Simulation summary

Calculations on a Pca2_1 HfO2 (010) slab in vacuum (6 cation layers) (polar axis c, 2×1 cell, bare, doped with 1 Al for Hf and 1 interstitial H per 53 Å² cell, dopants in the outermost cation layer at the face with the higher vacuum level before doping) with PBEsol on r²SCAN+rVV10 geometries (remark: not checked against measurements) yield a solution energy (taking up corundum and H2O and giving off monoclinic HfO2) of -0.959 eV per Al and a change on doping in the vacuum-level step (face with the higher vacuum level before doping minus face with the lower vacuum level before doping) of -0.92 eV.